Calculated properties

Crystal, Symmetry, Case, Functional, Remark, Mean electron mass [electron masses]
WMoO6, "P21, #4", -, PBE, doubtful, 0.47
W2Mo2SSe7, P3m1, -1.5% biaxial strain in the (0001) plane, PBE+D3(BJ), -, 0.50
SnSi4C5, "P3m1, #156", uniaxial strain ε = -3% along [1-100], GLLB-SC, -, 0.39
Li4SiGeO6, "Cm, #8", uniaxial strain ε = +1.2% along [001], vdW-DF2, -, 0.64
M'-LuTaO4, P2/c, -, LAK, -, 2.23
Mg4SSeTe2, Cm, -, PBEsol, -, 0.21
Cd2SSe, "Cm, #8", +3% shear deformation between [100] and [010], GLLB-SC, -, 0.13
Na2SnPbI6, "P4/m, #83", -, optB88-vdW, -, 0.17
HfTiO4, C2/m, -, PBEsol, -, 0.79
YZnGaO4, "R3m, #160", +1.6% biaxial strain parallel to (10-10), PBE, -, 0.32
germanium(IV) oxide, "Ima2, #46", -, PBEsol, -, 0.51
Li2PbMgP2O8, "P-3, #147", -, revPBE+D3(BJ), doubtful, 0.74